Computed values

According to PET-OMat-S+D3(BJ) (machine-learned potential), ordered Cd$_{0.75}$Zn$_{0.25}$Te (#38) (under uniaxial strain of -1.5% in the [100] direction) (remark: without LO-TO splitting) has a highest zone-center phonon frequency of 167 cm⁻¹. According to DFT-PBEsol, FeMn$_{2}$Ni$_{9}$ (#164) has an elastic constant C13 of 108.9 GPa, an elastic constant C33 of 416.0 GPa, an elastic constant C44 of 95.77 GPa, a largest spin moment on one atom of 3.157 μB, a Poisson's ratio (Hill average) of 0.278 and a longitudinal speed of sound in a polycrystal of 6.308 km/s. According to PET-OMAD-S (machine-learned potential), ordered In$_{0.5}$Ga$_{0.5}$Se (#140) (in the unit cell of InGaTe$_{2}$) has a lowest optical phonon at the zone centre (negative if imaginary) of -40.25 cm⁻¹. At the DFT-HSE06 level, F$_{6}$InNaSn (#149) shows a mean electron effective mass of 0.62 electron masses. At the DFT-r2SCAN level, AgIrSc$_{2}$ (#71) shows a volume of 18.0 Å³ per atom. At the BEEF-vdW level, Na5PS (P4/mmm) (remark: without LO-TO splitting) shows a highest zone-center phonon frequency of 244 cm⁻¹. At the MACE-MPA-0+D3(BJ) (machine-learned potential) level, CdZn3O4 (P-4m2) (remark: without LO-TO splitting) shows a highest zone-center phonon frequency of 525 cm⁻¹. At the DFT-PBEsol level, O$_{3}$SrZn$_{2}$ (#71) shows a lowest optical phonon at the zone centre (negative if imaginary) of 85.39 cm⁻¹, a mean electronic relative permittivity of 4.649 and a long-wavelength refractive index (mean over directions) of 2.156. According to PET-OMat-S (machine-learned potential), As$_{4}$GaP$_{3}$Sb$_{6}$ (#160) (in the unit cell of In$_{6}$GaP$_{3}$As$_{4}$) has a lowest optical phonon at the zone centre (negative if imaginary) of -32.86 cm⁻¹. At the DFT-r2SCAN level, Al$_{3}$CaRu$_{2}$ (#123) (remark: without LO-TO splitting) shows a highest zone-center phonon frequency of 397 cm⁻¹. According to DFT-HSE06, ordered Mg$_{0.5}$Hg$_{0.5}$Se (#115) (biaxial ε$_{∥}$ = +2.4%, (001) plane) (remark: without LO-TO splitting) has a highest zone-center phonon frequency of 271 cm⁻¹. At the DFT-r2SCAN level, Al$_{4}$CuIr (#12) shows a resistivity at 300 K of 17.1 μΩ cm. At the r2SCAN+D3(BJ) level, Hg$_{2}$MgTe$_{3}$ (#119) shows a formation energy of -0.45 eV per atom. At the DFT-r2SCAN level, KAcSn2Se4 (I4/mmm) shows a mean electron effective mass of 0.12 electron masses. At the r2SCAN+rVV10 level, NbWSe2Te2 (P3m1) shows a density of states within about 0.2 eV of the Fermi level of 0.521 states/eV per atom. At the DFT-r2SCAN level, YScCu2O2Te2 (P4mm) shows a calculated band gap of 0.70 eV.